Simulation summary

We ran r2SCAN+U on a (02-21)-oriented LiCrTc2O6 surface (space group R3) (remark: may be polar) and found that its surface energy is 1.80 J/m2.
When a (110)-oriented Cu2Co2Pd12S7 surface (space group P-43m) is calculated with DFT (r2SCAN), the surface energy is 1.11 J/m2.
When a (011)-oriented CdBr2Cl3 surface (space group P-1) is calculated with r2SCAN+rVV10, the surface energy is 0.22 J/m2.
When a (130)-oriented Ti2P surface (space group Pnnm) is calculated with DFT (r2SCAN), the surface energy is 2.28 J/m2.
When the (11-20) surface of Ti2CuZn3 (space group P63/mmc) is calculated with DFT (r2SCAN), the surface energy is 1.83 J/m2.
We ran DFT (r2SCAN) on a (10-11)-oriented Fe8Si surface (space group R-3) and found that its surface energy is 2.42 J/m2.
When the (40-41) surface plane of S (sulfur) (space group R-3) is calculated with r2SCAN+D4, the surface energy is 0.17 J/m2.
We ran DFT (r2SCAN) on the (10-11) surface of Ti3W2B4C3 (space group P-6m2) and found that its surface energy is 3.49 J/m2.